{"formula": "Sn on Zr's site in amorphous ZrB2", "case": "mean over sites", "xc": "RPBE on r2SCAN geometries", "remark": "not checked against measurements; a learned potential made the glass; some hops end in hardly any well; some hops differ from the host atom's; sites were chosen for an easy hop of the host's atom", "activation energy of the vacancy hop relative to Zr's own (barrier difference less binding) [eV]": -1.05}